Simulation summary

formula; symmetry; case; theory; surface energy γ [J m-2]
Mn3GeB; Pm-3m, cubic; (310)-oriented surface; r2SCAN; 1.4